L21 InAu2Hf by MS2 (remark: doubtful) -> Fermi velocity averaged over the Fermi surface 8.244 10⁵ m/s
ordered Si0.5Ge0.5 in P-6m2, hexagonal by GGA-PBEsol -> bulk elastic modulus 81 GPa